Computed values

1. Mo(CO)6 adsorbed on hydroxylated hexagonal La2O3(0001) with 10.0 OH per nm², intact molecule, surface coverage 0.83 nm^-2: ωB97M-V//r²SCAN+rVV10 (remark: not checked against measurements; one of several forms of this termination; the surface is metastable, as it has a lower form; a bond of the surface opens) adsorption energy, negative when adsorption is favourable -1.02 eV
2. the gas-phase reaction Pd(iPrCp)2 → Pd(iPrCp) + iPrCp: a collision-limit estimate on ωB97M-V//PBE0-D3(BJ) (remark: not checked against measurements; a ground state's spin is unsure) log10 of the upper-bound first-order rate constant (s⁻¹) in the high-pressure limit at 200 °C -5.3, log10 of the upper-bound first-order rate constant (s⁻¹) in the high-pressure limit at 300 °C -0.7, log10 of the upper-bound first-order rate constant (s⁻¹) in the high-pressure limit at 400 °C 2.6
3. beta-Si3N4, iridium in an interstitial position, lowest-energy configuration for each charge state: HSE06 hybrid DFT (remark: the supercell may bias an open shell's anisotropy; not checked against measurements) strain derivative of the formation energy in charge state 0 under tensile biaxial strain in the (001) plane -70 meV/%, strain sensitivity of the defect formation energy under [100] uniaxial tensile stress, signed minimum over orientations (q = 0) -28 meV/%, strain derivative of the defect formation energy for uniaxial stress along [100] (tensile strain positive), charge state 0, maximum over defect orientations -7 meV/%
4. zinc-blende AlP (F-43m), phosphorus-site tin, charge state -1, free-carrier scattering neglected, defect concentration 1 × 10²⁰ cm⁻³: HSE06 (partly with r²SCAN force constants) + T-matrix and Boltzmann transport (remark: the same calculation in r2SCAN missed its lab check on dopants that give free carriers; the defect's scattering is probably a little low) lattice thermal conductivity κL at room temperature including only the force-constant perturbation of the defect 73.8 W/(m·K)
5. missing oxygen atom in amorphous In-Ga-Zn oxide with In, Ga and Zn in the atomic ratio 3:1:1, structure 7, 168 atoms per cell: HISS (remark: a learned potential made the glass; not checked against measurements) energy of the conduction band minimum relative to the (+2/0) transition level, between each charge state's most favourable site -0.14 eV
6. F deposited randomly on bcc Mo(211) to an areal density of 8.2 atoms nm⁻² and annealed, mean value from 2 model surfaces, 146 Å² per periodic surface cell: LAK + Boltzmann transport (remark: the same calculation in r2SCAN missed its lab check) complement of the specularity parameter, 1 - p (0 for specular scattering) 0.570, thickness-normalized surface resistivity contribution, Δρ·t per surface, thick film, current-direction average 6.76 μΩ cm nm, excess resistivity × film thickness per surface, thick-film limit, for current flow along [1-1-1] 6.10 μΩ cm nm, excess resistivity × film thickness per surface, thick-film limit, for current flow along [01-1] 7.43 μΩ cm nm
7. Hf(cyclo[C(CH2)CHCHCHCH]) adsorbed on Si-terminated HfSi(210) (axes b < c < a): r²SCAN+rVV10//rev-vdW-DF2 (remark: the same calculation in rev-vdW-DF2 missed its lab check) formation energy referenced to solid Hf and gas-phase CH4 and H2 5.81 eV
8. 180° domain wall on the (21-30) plane in wurtzite Zn0.500Mg0.500O, IDB* structure, kink-kink separation 2.5 cells, kink-mediated wall motion using the existing kinks, one random occupation of 216 sites: r²SCAN+rVV10 (remark: not checked against measurements) DW energy 182 mJ/m²
9. TiN (Fm-3m), interstitial Ar, another low site, Ar takes a site of N and pushes that atom out, Ar next to 4 N and 6 Ti, host N displaced off the lattice sites, 0.55 Å from the nearest ideal N site: r2SCAN meta-GGA minimum Ar-N distance 2.21 angstrom, minimum Ar-Ti distance 2.23 angstrom
10. amorphous HfO2 surface with an OH density of 6.7 nm⁻², reaction O-H* + Hf(NMe2)4 → O-Hf(NMe2)3* + HNMe2 (Hf(NMe2)4 = tetrakis(dimethylamido)hafnium) at a full inhibitor layer of chlorotrimethylsilane (bound by SiMe3Cl + H* → SiC3H9* + HCl; 2.5 per nm²), less one molecule per cell,, in-plane cell area 1.19 nm²: rev-vdW-DF2//r²SCAN+rVV10 (remark: not checked against measurements; one patch of a glass that a learned potential made) energy change of reaction from isolated reactants to adsorbed products -1.14 eV, reaction energy including product desorption, relative to the separated reactants -1.14 eV
11. Pt5ZnP (P4/mmm), after r2SCAN structural relaxation: HSE06 hybrid DFT average carrier speed at the Fermi level 7.10 ×10⁵ m/s
12. a-SiCN:H with 39 at.% H (modeled as Si36N22C28H54), reaction Si-C + H2 → Si-H + H-C of one molecule with one Si-C bond, for one 1.92 Å Si–C bond selected for low transition-state energy, attacked Si coordinated by 2 N and 2 C, leaving C by 1 H and 3 Si, at 93°, 102° and 146° to the breaking bond: r²SCAN on r²SCAN+rVV10 geometries (remark: the same calculation in r2SCAN+rVV10 missed its lab check on reaction energies; the glass is a bond-switching model) ΔEr with respect to the isolated gas molecule and the empty glass host (exothermic if < 0) -0.26 eV
13. ZrN (Fm-3m), vacancy-mediated silver diffusion, N-site species + V_N pair, chemical-potential range cut off by elemental precipitation or spontaneous vacancies, stability against other compounds not imposed: PBEsol on r²SCAN geometries (remark: the same calculation in r2SCAN missed its lab check; diffusion in real samples may be far faster) Ea for diffusion, equilibrium cv, Zr-rich 3.26 eV, Ea for diffusion, equilibrium cv, N-rich 6.23 eV
14. KAu4Sn6 (Fddd), r2SCAN-relaxed structure, a < b < c: r2SCAN meta-GGA specific Sharvin conductance, (001) plane 0.163 ×10¹⁵ S/m², specific Sharvin conductance, (100) plane 0.316 ×10¹⁵ S/m², specific Sharvin conductance, (010) plane 0.339 ×10¹⁵ S/m², specific Sharvin conductance, (110) plane 0.327 ×10¹⁵ S/m², specific Sharvin conductance, (101) plane 0.304 ×10¹⁵ S/m², specific Sharvin conductance, (011) plane 0.324 ×10¹⁵ S/m²
15. amorphous SiO2 surface with an OH density of 4.1 nm⁻², reaction [C2H5O]* + MoO2Cl2 → Cl* + [C2H5O]MoO2Cl at a full inhibitor layer of ethanol (bound by EtOH + OH* → C2H5O* + H2O; 3.4 per nm²), in-plane cell area 1.45 nm²: r²SCAN+rVV10 (remark: an unconfirmed saddle; one patch of a glass that a learned potential made; the slab has a lower form) transition-state Mo–O distance (reacting atoms) 1.98 angstrom, transition-state Cl–Si distance (reacting atoms) 2.15 angstrom, transition-state Mo–Cl distance (reacting atoms) 2.88 angstrom, transition-state O–Si distance (reacting atoms) 2.23 angstrom
16. wurtzite ZnO (P63mc), As on Zn's site, charge +1, no free-carrier scattering, 1e20 defects/cm³, averaged over directions: HSE06 (partly with r²SCAN force constants) + T-matrix and Boltzmann transport (remark: the same calculation in r2SCAN missed its lab check on dopants that give free carriers; the defect's scattering is probably a little low) lattice thermal conductivity κL at room temperature including only the force-constant perturbation of the defect 26.2 W/(m·K)